r²SCAN gives Se substituting for Te in a sheet of ZrTe (1 in 18) a work function of 3.7 eV.

LDA gives Hf2IrSi2(100) (Immm, no. 71) (film thickness 3.8 Å) a work function of 4.3 eV.